Calculated properties

Task: estimate the rev-vdW-DF2//r2SCAN+rVV10 result for the reaction Cl* → Cl(g) (desorption of a radical) at a surface Ga atom on otherwise clean (2×4)-reconstructed (001) surface of GaP with mixed dimers (a neighbouring P bears nothing, 2.36 nm² cell) (remark: not checked against measurements).
Answer: desorption energy 2.73 eV